Simulation summary

With HSE06 hybrid DFT, we obtain for tetragonal ordered BeCd₀.₅Hg₀.₅S₂ [I-4, #82] a calculated smallest direct gap of 2.903 eV. Calculations on BeCdSe2 [P-4m2] (+0.5% biaxial strain in the (001) plane) with WC yield a calculated smallest direct gap of 1.459 eV. With DFT-LDA, we obtain for monoclinic SrPb₂O₂I₂ [C2/m, #12] (+3% biaxial (001) strain at constant perpendicular cell length) a calculated smallest direct gap of 2.422 eV. Calculations on trigonal ordered Sc₀.₂₅Ga₀.₅Al₀.₂₅N [P3m1, #156] (under biaxial strain of -1.5% in the (0001) plane) with OFR2 yield a calculated smallest direct gap of 2.541 eV.